DFT results

With r²SCAN + Boltzmann transport with electron-phonon scattering, we obtain for Rh2P (Fm-3m) (remark: this method missed its lab check) a phonon-limited resistivity at 295 K of 3.88 μΩ cm and an electron mean free path at 295 K, as ρλ over the phonon-limited resistivity of 24.8 nm.

Calculations on Re2C (P63/mmc, No. 194) with r²SCAN + spin-orbit coupling + Boltzmann transport (remark: the same calculation in r2SCAN missed its lab check) yield a phonon-limited resistivity at 295 K (along a) of 11.3 μΩ cm, a phonon-limited resistivity at 295 K (along c) of 4.56 μΩ cm and a phonon-limited resistivity at 295 K (averaged over directions) of 7.56 μΩ cm.

Calculations on niobium(II) sulfide (NbS) (P-6m2, No. 187) with r²SCAN + Boltzmann transport with electron-phonon scattering (remark: this method missed its lab check) yield a phonon-limited resistivity at 295 K (along a) of 23.3 μΩ cm, a phonon-limited resistivity at 295 K (along c) of 12.9 μΩ cm, a phonon-limited resistivity at 295 K (from the conductivity's mean over directions) of 18.4 μΩ cm and an electron mean free path at 295 K, as ρλ over the phonon-limited resistivity of 4.41 nm.

With RPBE + Boltzmann transport, we obtain for B20 rhodium monosilicide (P213, No. 198) (remark: the same calculation in r2SCAN missed its lab check) a phonon-limited resistivity at 295 K of 70.5 μΩ cm, a phonon-limited resistivity at 373 K of 84.4 μΩ cm and a phonon-limited resistivity at 673 K of 120 μΩ cm.

Calculations on Na2CdPb (F-43m) with PBEsol + Boltzmann transport with electron-phonon scattering (remark: the same calculation in r2SCAN missed its lab check) yield a phonon-limited resistivity at 295 K of 26.2 μΩ cm and an electron mean free path at 295 K, as ρλ over the phonon-limited resistivity of 15.0 nm.

Calculations on L10 PtCd with r²SCAN + spin-orbit coupling + Boltzmann transport (remark: the same calculation in r2SCAN missed its lab check) yield a phonon-limited resistivity at 295 K (along a) of 5.10 μΩ cm, a phonon-limited resistivity at 295 K (along c) of 3.13 μΩ cm and a phonon-limited resistivity at 295 K (averaged over directions) of 4.22 μΩ cm.

Calculations on VRh3 (Pm-3m, No. 221) with PBEsol + Boltzmann transport (remark: the same calculation in r2SCAN missed its lab check) yield a phonon-limited resistivity at 295 K of 10.2 μΩ cm, a phonon-limited resistivity at 373 K of 13.1 μΩ cm and a phonon-limited resistivity at 673 K of 24.2 μΩ cm.

With RPBE + Boltzmann transport, we obtain for Ca2MgPt2 (Immm, No. 71) (remark: the same calculation in r2SCAN missed its lab check) a phonon-limited resistivity at 295 K (along a) of 8.20 μΩ cm, a phonon-limited resistivity at 295 K (along b) of 7.85 μΩ cm, a phonon-limited resistivity at 295 K (along c) of 12.1 μΩ cm and a phonon-limited resistivity at 295 K (averaged over directions) of 9.03 μΩ cm.

With PBEsol + Boltzmann transport with electron-phonon scattering, we obtain for AISe (AgInSe2) (R-3m, No. 166) (remark: the same calculation in r2SCAN missed its lab check; it has a gap, or nearly one, in some functional, so may be no metal; the lattice has imaginary phonons at 295 K in one or more functionals; may not be converged; the phonons aren't converged) a phonon-limited resistivity at 295 K (along a) of 123 μΩ cm, a phonon-limited resistivity at 295 K (along c) of 96.3 μΩ cm, a phonon-limited resistivity at 295 K (from the conductivity's mean over directions) of 113 μΩ cm and an electron mean free path at 295 K, as ρλ over the phonon-limited resistivity of 2.04 nm.

With PBEsol + Boltzmann transport, we obtain for PdIn (Pm-3m, No. 221) (remark: the same calculation in r2SCAN missed its lab check) a phonon-limited resistivity at 295 K of 12.1 μΩ cm, a phonon-limited resistivity at 373 K of 15.3 μΩ cm and a phonon-limited resistivity at 673 K of 27.4 μΩ cm.

Calculations on Ru2Si (Pnma, No. 62) with PBEsol + Boltzmann transport (remark: the same calculation in r2SCAN missed its lab check; the mean free path is too short for Boltzmann transport to be reliable) yield a phonon-limited resistivity at 295 K (along a) of 48.7 μΩ cm, a phonon-limited resistivity at 295 K (along b) of 24.1 μΩ cm, a phonon-limited resistivity at 295 K (along c) of 42.5 μΩ cm and a phonon-limited resistivity at 295 K (averaged over directions) of 35.1 μΩ cm.

Calculations on L12 NbZn3 with r²SCAN + Boltzmann transport (remark: this method missed its lab check) yield a phonon-limited resistivity at 295 K of 11.5 μΩ cm, a phonon-limited resistivity at 373 K of 14.9 μΩ cm and a phonon-limited resistivity at 673 K of 27.4 μΩ cm.

With PBEsol + Boltzmann transport with electron-phonon scattering, we obtain for AuCu3-type lanthanum tristannide (remark: the same calculation in r2SCAN missed its lab check) a phonon-limited resistivity at 295 K of 19.2 μΩ cm and an electron mean free path at 295 K, as ρλ over the phonon-limited resistivity of 4.85 nm.

Calculations on cubic zirconium monophosphide with r²SCAN + Boltzmann transport (remark: this method missed its lab check; the mean free path is too short for Boltzmann transport to be reliable) yield a phonon-limited resistivity at 295 K of 27.7 μΩ cm, a phonon-limited resistivity at 373 K of 35.4 μΩ cm and a phonon-limited resistivity at 673 K of 62.9 μΩ cm.

Calculations on LuRh (Pm-3m) with PBEsol + Boltzmann transport with electron-phonon scattering (remark: the same calculation in r2SCAN missed its lab check; may not be converged) yield a phonon-limited resistivity at 295 K of 3.83 μΩ cm and an electron mean free path at 295 K, as ρλ over the phonon-limited resistivity of 37.9 nm.

With r²SCAN + Boltzmann transport with electron-phonon scattering, we obtain for fluorite-type AuGa2 (remark: this method missed its lab check) a phonon-limited resistivity at 295 K of 10.2 μΩ cm and an electron mean free path at 295 K, as ρλ over the phonon-limited resistivity of 10.3 nm.

With RPBE + Boltzmann transport with electron-phonon scattering, we obtain for LuCd2 (P6/mmm) (remark: the same calculation in r2SCAN missed its lab check; the lattice has imaginary phonons at 295 K in one or more functionals; the phonons aren't converged) a phonon-limited resistivity at 295 K (along a) of 18.0 μΩ cm, a phonon-limited resistivity at 295 K (along c) of 14.2 μΩ cm, a phonon-limited resistivity at 295 K (from the conductivity's mean over directions) of 16.5 μΩ cm and an electron mean free path at 295 K, as ρλ over the phonon-limited resistivity of 6.72 nm.

With PBEsol + Boltzmann transport, we obtain for θ-copper dialuminide (remark: the same calculation in r2SCAN missed its lab check) a phonon-limited resistivity at 295 K (along a) of 5.07 μΩ cm, a phonon-limited resistivity at 295 K (along c) of 4.88 μΩ cm and a phonon-limited resistivity at 295 K (averaged over directions) of 5.01 μΩ cm.

Calculations on TiPt8 (I4/mmm) with RPBE + Boltzmann transport (remark: the same calculation in r2SCAN missed its lab check) yield a phonon-limited resistivity at 295 K (along a) of 13.7 μΩ cm, a phonon-limited resistivity at 295 K (along c) of 12.1 μΩ cm and a phonon-limited resistivity at 295 K (averaged over directions) of 13.1 μΩ cm.

With RPBE + Boltzmann transport, we obtain for Heusler ScNi2In (remark: the same calculation in r2SCAN missed its lab check) a phonon-limited resistivity at 295 K of 15.2 μΩ cm, a phonon-limited resistivity at 373 K of 19.4 μΩ cm and a phonon-limited resistivity at 673 K of 35.5 μΩ cm.

With RPBE + Boltzmann transport with electron-phonon scattering, we obtain for CrB-type strontium monosilicide (Cmcm, No. 63) (unit cell chosen so that c < a < b) (remark: the same calculation in r2SCAN missed its lab check) a phonon-limited resistivity at 295 K (along a) of 50.3 μΩ cm, a phonon-limited resistivity at 295 K (along b) of 91.1 μΩ cm, a phonon-limited resistivity at 295 K (along c) of 24.4 μΩ cm, a phonon-limited resistivity at 295 K (from the conductivity's mean over directions) of 41.8 μΩ cm and an electron mean free path at 295 K, as ρλ over the phonon-limited resistivity of 8.74 nm.

Calculations on elemental ruthenium (Ru) with PBEsol + Boltzmann transport with electron-phonon scattering yield a phonon-limited resistivity at 295 K (along a) of 6.51 μΩ cm, a phonon-limited resistivity at 295 K (along c) of 5.02 μΩ cm, a phonon-limited resistivity at 295 K (from the conductivity's mean over directions) of 5.92 μΩ cm and an electron mean free path at 295 K, as ρλ over the phonon-limited resistivity of 7.75 nm.

Calculations on LuRh3B2 (P6/mmm, No. 191) with RPBE + Boltzmann transport (remark: the same calculation in r2SCAN missed its lab check; the mean free path is too short for Boltzmann transport to be reliable) yield a phonon-limited resistivity at 295 K (along a) of 93.8 μΩ cm, a phonon-limited resistivity at 295 K (along c) of 16.5 μΩ cm and a phonon-limited resistivity at 295 K (averaged over directions) of 36.6 μΩ cm.

Calculations on WC-type niobium(III) nitride with r²SCAN + Boltzmann transport with electron-phonon scattering (remark: this method missed its lab check) yield a phonon-limited resistivity at 295 K (along a) of 36.7 μΩ cm, a phonon-limited resistivity at 295 K (along c) of 51.4 μΩ cm, a phonon-limited resistivity at 295 K (from the conductivity's mean over directions) of 40.6 μΩ cm and an electron mean free path at 295 K, as ρλ over the phonon-limited resistivity of 21.8 nm.